Computed values

rutile TiO2 with 2 Al for Ti and 1 O vacancy in 8 formula units, lowest arrangement found, (110) film at +2% biaxial strain, space group Cm, the ideal rutile cell's axes a ≤ b, single domain at 0 K and fixed strain by r2SCAN+rVV10 with PBEsol's Born charges and ε∞ (remark: this method missed its lab check; the cell is polar, so this may be a frozen ferroelectric's response; r2SCAN+rVV10 missed a lab check of how strain shifts anatase's soft mode; undoped rutile TiO2 comes out much too soft) -> induced out-of-plane polarisation at a field of 1 MV/cm, in the softer sense 4.56 μC/cm2, electrostatic energy density stored at 1 MV/cm in the dielectrically softer direction along the film normal 2.51 J/cm³
SrTiO3 (perovskite), (110) film clamped to the lattice of SrIrO3, space group Cc, pseudocubic axes a ≤ b, single domain at 0 K and fixed strain by DFT-PBEsol (remark: the same calculation in r2SCAN+rVV10 missed its lab check; seems to include a switch that may be irreversible; the cell is polar, so this may be a frozen ferroelectric's response; r2SCAN+rVV10 missed a lab check of how strain shifts anatase's soft mode; omits the quantum motion that keeps real SrTiO3 non-polar) -> induced out-of-plane polarisation at a field of 1 MV/cm, in the softer sense 40.46 μC/cm2, electrostatic energy density stored at 1 MV/cm in the dielectrically softer direction along the film normal 5.31 J/cm³
TiO2 in the anatase structure with Ti-site substitution of 1 Hf per 8 f.u., (101) film at -2% biaxial strain, space group Cm, the ideal anatase cell's axes, single domain at 0 K and fixed strain by r2SCAN+rVV10 with PBEsol's Born charges and ε∞ (remark: this method missed its lab check; r2SCAN+rVV10 missed a lab check of how strain shifts anatase's soft mode) -> induced out-of-plane polarisation at a field of 1 MV/cm, in the softer sense 6.21 μC/cm2, electrostatic energy density stored at 1 MV/cm in the dielectrically softer direction along the film normal 3.21 J/cm³
rutile-phase TiO2 containing 2 La in place of Ti and 1 vacant O site per 8 formula units, minimum-energy arrangement among those tried, (110) film, biaxial in-plane strain = -2%, P1, ideal rutile coordinate system with a ≤ b, monodomain, strain clamped, T = 0 K by r2SCAN+rVV10 with PBEsol's Born charges and ε∞ (remark: this method missed its lab check; the rutile cell is probably only metastable; the rutile cell is partly reconstructed; for one orientation of the dopants; r2SCAN+rVV10 missed a lab check of how strain shifts anatase's soft mode; undoped rutile TiO2 comes out much too soft) -> induced out-of-plane polarisation at a field of 1 MV/cm, in the softer sense 1.12 μC/cm2, electrostatic energy density stored at 1 MV/cm in the dielectrically softer direction along the film normal 0.56 J/cm³
rutile TiO2 codoped with 1 Al_Ti and 1 F_O per 8 f.u., lowest-energy configuration found, (001) film under 0% biaxial strain, space group Cm, ideal rutile axes with a ≤ b, single domain at 0 K and constant strain by DFT-PBEsol (remark: the same calculation in r2SCAN+rVV10 missed its lab check; the cell is polar, so this may be a frozen ferroelectric's response; r2SCAN+rVV10 missed a lab check of how strain shifts anatase's soft mode; undoped rutile TiO2 comes out much too soft) -> induced out-of-plane polarisation at a field of 1 MV/cm, in the softer sense 13.52 μC/cm2, electrostatic energy density stored at 1 MV/cm in the dielectrically softer direction along the film normal 6.32 J/cm³
perovskite SrTiO3 with 1 Sr replaced by Ba in a supercell of 4 formula units, (001) film at -3% biaxial strain, space group Cmm2, pseudocubic axes a ≤ b, single domain at 0 K and fixed strain by DFT-PBEsol (remark: the same calculation in r2SCAN+rVV10 missed its lab check; for one orientation of the dopants; the cell is polar, so this may be a frozen ferroelectric's response; r2SCAN+rVV10 missed a lab check of how strain shifts anatase's soft mode; omits the quantum motion that keeps real SrTiO3 non-polar) -> induced out-of-plane polarisation at a field of 1 MV/cm, in the softer sense 3.17 μC/cm2, electrostatic energy density stored at 1 MV/cm in the dielectrically softer direction along the film normal 1.60 J/cm³
rock-salt MgO with 2 Be for Mg in 16 formula units, one quasi-random cell, (111) film at +2% biaxial strain, space group P1, pseudocubic axes a ≤ b ≤ c, single domain at 0 K and fixed strain by r2SCAN+rVV10 with PBEsol's Born charges and ε∞ (remark: not checked against measurements; r2SCAN+rVV10 missed a lab check of how strain shifts anatase's soft mode; r2SCAN+rVV10 misses the rise in permittivity seen in real (Be,Mg)O films) -> induced out-of-plane polarisation at a field of 1 MV/cm, in the softer sense 0.81 μC/cm2, electrostatic energy density stored at 1 MV/cm in the dielectrically softer direction along the film normal 0.41 J/cm³
perovskite SrTiO3 with 3 Ba for Sr in 4 formula units, lowest arrangement found, (110) film clamped to the lattice of SrRuO3, space group Pmm2, pseudocubic axes a ≤ b, single domain at 0 K and fixed strain by r2SCAN+rVV10 with PBEsol's Born charges and ε∞ (remark: this method missed its lab check; for one orientation of the dopants; the cell is polar, so this may be a frozen ferroelectric's response; r2SCAN+rVV10 missed a lab check of how strain shifts anatase's soft mode; omits the quantum motion that keeps real SrTiO3 non-polar) -> induced out-of-plane polarisation at a field of 1 MV/cm, in the softer sense 4.67 μC/cm2, electrostatic energy density stored at 1 MV/cm in the dielectrically softer direction along the film normal 2.47 J/cm³
perovskite SrTiO3 with 3 Sr replaced by Ba in a supercell of 4 formula units, lowest arrangement found, (001) film at -2% biaxial strain, space group P4mm, pseudocubic axes a ≤ b, single domain at 0 K and fixed strain by DFT (LDA) (remark: the same calculation in r2SCAN+rVV10 missed its lab check; for one orientation of the dopants; the cell is polar, so this may be a frozen ferroelectric's response; r2SCAN+rVV10 missed a lab check of how strain shifts anatase's soft mode; omits the quantum motion that keeps real SrTiO3 non-polar) -> induced out-of-plane polarisation at a field of 1 MV/cm, in the softer sense 2.89 μC/cm2, electrostatic energy density stored at 1 MV/cm in the dielectrically softer direction along the film normal 1.47 J/cm³
Si-substituted rutile TiO2 (1 Si_Ti per 8-f.u. cell), (110) film clamped to the lattice of SnO2, space group P1, the ideal rutile cell's axes a ≤ b, single domain at 0 K and fixed strain by r2SCAN+rVV10 with PBEsol's Born charges and ε∞ (remark: this method missed its lab check; for one orientation of the dopants; the cell is polar, so this may be a frozen ferroelectric's response; r2SCAN+rVV10 missed a lab check of how strain shifts anatase's soft mode; undoped rutile TiO2 comes out much too soft) -> induced out-of-plane polarisation at a field of 1 MV/cm, in the softer sense 3.26 μC/cm2, electrostatic energy density stored at 1 MV/cm in the dielectrically softer direction along the film normal 1.64 J/cm³
perovskite-phase SrTiO3 with La occupying 1 of the Sr sites and Al occupying 1 of the Ti sites in 4 formula units, lowest-energy configuration found, (001) film under -2% biaxial strain, space group P2, pseudocubic axes with a ≤ b, single domain, constant strain, 0 K by DFT (LDA) (remark: the same calculation in r2SCAN+rVV10 missed its lab check; for one orientation of the dopants; r2SCAN+rVV10 missed a lab check of how strain shifts anatase's soft mode; omits the quantum motion that keeps real SrTiO3 non-polar) -> induced out-of-plane polarisation at a field of 1 MV/cm, in the softer sense 5.82 μC/cm2, electrostatic energy density stored at 1 MV/cm in the dielectrically softer direction along the film normal 2.86 J/cm³
rutile-type TiO2 with 1 substitutional Al on the Ti sublattice and 1 interstitial H per 8-formula-unit cell, lowest-energy configuration found, (101) film epitaxially strained to IrO2, space group P1, ideal rutile axes, single domain at 0 K and constant strain by DFT (LDA) (remark: the same calculation in r2SCAN+rVV10 missed its lab check; for one orientation of the dopants; r2SCAN+rVV10 missed a lab check of how strain shifts anatase's soft mode; undoped rutile TiO2 comes out much too soft) -> induced out-of-plane polarisation at a field of 1 MV/cm, in the softer sense 10.22 μC/cm2, electrostatic energy density stored at 1 MV/cm in the dielectrically softer direction along the film normal 4.96 J/cm³